short-circuited metal-insulator-metal stack (metal: Au(111), insulator: wurtzite ZnO(0001)), 8 cation planes thick, fcc Au strained to fit the film, abrupt single-domain model, at the interface that the polarization points toward; r2SCAN+rVV10 (remark: not checked against measurements; an electrode reconstructed); areal density of Zn(film)–Au(electrode) contacts 25.9 per nm²; shortest Zn(film)–Au(electrode) distance 2.60 Å; interatomic distance averaged over Zn(film)···Au(electrode) contacts 2.77 Å